First-principles data

A Tc-for-Si substitution (Tc_Si) in alpha-quartz O2Si (charge -1, spin 2, about C2 symmetry, nucleus: Si with 4 O at 1.57 to 1.63 Å, 3.29 Å from the atom with the most spin, mean of 2 alike) was studied in HSE06, where its ∫(ρ↑ − ρ↓) dV over the atom's Voronoi cell equals 0.014 electrons, its Ns↑ − Ns↓ in the atom's PAW sphere equals 0.004 electrons, its site-projected net spin of p character (PAW sphere) equals 0.006 electrons and its atomic d spin population ρd (PAW sphere) equals 0.004 electrons.
Within HSE06, a Ni-for-Ti substitution (Ni_Ti) in anatase O2Ti (charge -2, spin 1, about D2d symmetry, nucleus: Ni with 6 O at 2.01 to 2.09 Å, part of the defect and with the most spin) is found to have a ∫(ρ↑ − ρ↓) dV over the atom's Voronoi cell of 1.739 electrons, a Ns↑ − Ns↓ in the atom's PAW sphere of 0.003 electrons, a site-projected net spin of p character (PAW sphere) of 0.001 electrons and an atomic d spin population ρd (PAW sphere) of 1.721 electrons.
Within r2SCAN on HSE06 geometries, Co on La's site in hexagonal La2O3 [P-3m1] (charge +2, spin 3, about Cs symmetry, nucleus: Co with 4 O at 1.79 to 1.84 Å, part of the defect and with the most spin) (remark: a lower, rearranged state exists) is found to have a ∫(ρ↑ − ρ↓) dV over the atom's Voronoi cell of 3.137 electrons.
N on O's site next to Ti on Hf's site in monoclinic HfO2 [P21/c] (charge 0, spin 1/2, on the O site with 3 Hf at a mean 2.08 Å, about C1 symmetry, nucleus: Ti with 6 O at 1.87 to 2.29 Å and 1 N at 1.95 Å, part of the defect, 1.95 Å from the atom with the most spin) was studied in PBEsol on HSE06 geometries (remark: this charge is never the stable one), where its ∫(ρ↑ − ρ↓) dV over the atom's Voronoi cell equals -0.021 electrons.
A complex of a Ga vacancy and an O-for-P substitution (V_Ga–O_P) in 3C-GaP (charge -1, spin 1/2, about C1 symmetry, nucleus: Ga with 4 P at 2.36 to 2.41 Å, 5.58 Å from the atom with the most spin) was studied in PBEsol on HSE06 geometries, where its ∫(ρ↑ − ρ↓) dV over the atom's Voronoi cell equals 0.028 electrons.
Ga on Hf's site next to Y on Hf's site in HfZrO4 [Pc] (polar orthorhombic phase, Hf and Zr in alternate (001) planes, charge -1, spin 1/2, about C1 symmetry, nucleus: Y with 7 O at 2.15 to 2.52 Å, part of the defect, 2.52 Å from the atom with the most spin) was studied in PBEsol on HSE06 geometries (remark: a lower, rearranged state exists), where its ∫(ρ↑ − ρ↓) dV over the atom's Voronoi cell equals 0.001 electrons.
Within r2SCAN on HSE06 geometries, B on C's site next to B on C's site in 3C-SiC [F-43m] (3C polytype, charge -1, spin 1/2, about C2v symmetry, nucleus: C with 4 Si at 1.88 to 1.89 Å, 6.19 Å from the atom with the most spin, mean of 2 alike) is found to have a ∫(ρ↑ − ρ↓) dV over the atom's Voronoi cell of 0.012 electrons.
A complex of a Si-for-As substitution and a Ga antisite on the As site (Si_As–Ga_As) in zinc-blende AsGa [F-43m] (charge 0, spin 1/2, about C1 symmetry, nucleus: Ga with 3 Ga at 2.39 to 2.52 Å, part of the defect and with the most spin) was studied in r2SCAN on HSE06 geometries (remark: sensitive to the k-mesh), where its ∫(ρ↑ − ρ↓) dV over the atom's Voronoi cell equals 0.207 electrons.
A Se-for-O substitution (Se_O) in monoclinic O2Zr (charge -1, spin 1/2, on the O site with 3 Zr at a mean 2.09 Å, about C1 symmetry, nucleus: Zr with 7 O at 2.06 to 2.31 Å, 5.59 Å from the atom with the most spin) was studied in PBEsol on HSE06 geometries, where its ∫(ρ↑ − ρ↓) dV over the atom's Voronoi cell equals 0.008 electrons.
Within DD-PBE0 on HSE06 geometries, a complex of a Hf-for-Si substitution and a Ge-for-Si substitution (Hf_Si–Ge_Si) in β-N4Si3 [P63/m] (charge -1, spin 1/2, about C1 symmetry, nucleus: Si with 4 N at 1.65 to 1.75 Å, 3.06 Å from the atom with the most spin) (remark: this charge is never the stable one) is found to have a ∫(ρ↑ − ρ↓) dV over the atom's Voronoi cell of 0.014 electrons.
Within PBEsol on HSE06 geometries, Mg on Al's site next to interstitial Cu in alpha-Al2O3 [R-3c] (charge -1, spin 1/2, about C3 symmetry, nucleus: Cu with 2 Al at 2.12 to 2.35 Å and 6 O at 2.14 to 2.18 Å, part of the defect, 2.12 Å from the atom with the most spin) (remark: this charge is never the stable one) is found to have a ∫(ρ↑ − ρ↓) dV over the atom's Voronoi cell of 0.192 electrons.
A complex of a N-for-O substitution and a B-for-Si substitution (N_O–B_Si) in hafnon (HfO4Si) (charge -1, spin 1/2, about Cs symmetry, nucleus: Hf with 7 O at 2.12 to 2.30 Å and 1 N at 2.18 Å, 2.18 Å from the atom with the most spin) was studied in r2SCAN on HSE06 geometries, where its ∫(ρ↑ − ρ↓) dV over the atom's Voronoi cell equals 0.002 electrons.
Within DD-PBE0 on HSE06 geometries, Ru on Ga's site in wurtzite GaN [P63mc] (charge +2, spin 1/2, about Cs symmetry, nucleus: Ru with 4 N at 1.88 to 1.93 Å, part of the defect and with the most spin) is found to have a ∫(ρ↑ − ρ↓) dV over the atom's Voronoi cell of 0.628 electrons.
Within DD-PBE0 on HSE06 geometries, Ga on Mg's site next to Ti on Mg's site in MgO [Fm-3m] (charge -1, spin 1, about C2v symmetry, nucleus: Ti with 6 O at 2.16 to 2.28 Å, part of the defect and with the most spin) is found to have a ∫(ρ↑ − ρ↓) dV over the atom's Voronoi cell of 1.701 electrons.
Within PBEsol on HSE06 geometries, a Pt-for-Al substitution (Pt_Al) in wurtzite AlN (charge -2, spin 1/2, about C1 symmetry, nucleus: Pt with 3 N at 2.06 to 2.18 Å, part of the defect and with the most spin) is found to have a ∫(ρ↑ − ρ↓) dV over the atom's Voronoi cell of 0.532 electrons.
Sb on a lattice site (Sb_C) in cubic diamond (C) (charge 0, spin 1/2, about C3v symmetry, nucleus: C with 4 C at 1.53 to 1.57 Å, 2.97 Å from the atom with the most spin, mean of 3 alike) was studied in r2SCAN on HSE06 geometries (remark: the cell is far too small for this state), where its ∫(ρ↑ − ρ↓) dV over the atom's Voronoi cell equals 0.012 electrons.
Within PBEsol on HSE06 geometries, a P-for-Si substitution (P_Si) in zircon (O4SiZr) (charge 0, spin 1/2, about Cs symmetry, nucleus: Zr with 8 O at 2.19 to 2.33 Å, with the most spin) (remark: this charge is never the stable one; not a gapped ground state in this method) is found to have a ∫(ρ↑ − ρ↓) dV over the atom's Voronoi cell of 0.444 electrons.
Within DD-PBE0 on HSE06 geometries, Ti on Ga's site next to Zn on Ga's site in beta-Ga2O3 [C2/m] (charge +1, spin 1/2, on the Ga site with 4 O at a mean 1.84 Å and the Ga site with 6 O at a mean 2.00 Å, about C1 symmetry, nucleus: Ti with 6 O at 1.81 to 2.14 Å, part of the defect, 4.65 Å from the atom with the most spin) is found to have a ∫(ρ↑ − ρ↓) dV over the atom's Voronoi cell of 0.000 electrons.
An Y-for-Si substitution (Y_Si) in zinc-blende GeSi (an ordered alloy, charge 0, spin 1/2, about Cs symmetry, nucleus: Si with 4 Ge at 2.38 to 2.41 Å, 5.28 Å from the atom with the most spin, mean of 2 alike) was studied in HSE06 (remark: sensitive to the k-mesh), where its ∫(ρ↑ − ρ↓) dV over the atom's Voronoi cell equals 0.005 electrons, its Ns↑ − Ns↓ in the atom's PAW sphere equals 0.001 electrons, its site-projected net spin of p character (PAW sphere) equals 0.001 electrons and its atomic d spin population ρd (PAW sphere) equals 0.001 electrons.
A Ti-for-Y substitution (Ti_Y) in cubic O3Y2 (charge +2, spin 1/2, on the Y site with 6 O at a mean 2.28 Å, about C1 symmetry, nucleus: Y with 6 O at 2.21 to 2.39 Å, 2.32 Å from the atom with the most spin) was studied in DD-PBE0 on HSE06 geometries, where its ∫(ρ↑ − ρ↓) dV over the atom's Voronoi cell equals -0.007 electrons.
Within DD-PBE0 on HSE06 geometries, Pt on Zn's site in wurtzite ZnO [P63mc] (charge -1, spin 1/2, about Cs symmetry, nucleus: Pt with 3 O at 2.04 to 2.29 Å and 2 Zn at 2.67 to 2.68 Å, part of the defect and with the most spin) is found to have a ∫(ρ↑ − ρ↓) dV over the atom's Voronoi cell of 0.605 electrons.
Within DD-PBE0 on HSE06 geometries, S on Si's site in diamond cubic Si [Fd-3m] (charge +1, spin 1/2, about Td symmetry, nucleus: Si with 4 Si at 2.35 to 2.36 Å, 4.5 Å from the atom with the most spin, mean of 6 alike) is found to have a ∫(ρ↑ − ρ↓) dV over the atom's Voronoi cell of 0.000 electrons.
A complex of an Al-for-Sn substitution and an Al-for-Sn substitution (Al_Sn–Al_Sn) in cassiterite (O2Sn) (charge 0, spin 1, about C1 symmetry, nucleus: Sn with 6 O at 2.05 to 2.21 Å, 2.21 Å from the atom with the most spin) was studied in PBEsol on HSE06 geometries (remark: not a gapped ground state in this method), where its ∫(ρ↑ − ρ↓) dV over the atom's Voronoi cell equals -0.007 electrons.
A complex of an In vacancy and a Hf-for-In substitution (V_In–Hf_In) in bixbyite In2O3 (charge -1, spin 1/2, on the In site with 6 O at a mean 2.18 Å and the In site with 6 O at a mean 2.19 Å, about C1 symmetry, nucleus: In with 6 O at 2.10 to 2.27 Å, 2.22 Å from the atom with the most spin) was studied in DD-PBE0 on HSE06 geometries (remark: this charge is never the stable one), where its ∫(ρ↑ − ρ↓) dV over the atom's Voronoi cell equals -0.006 electrons.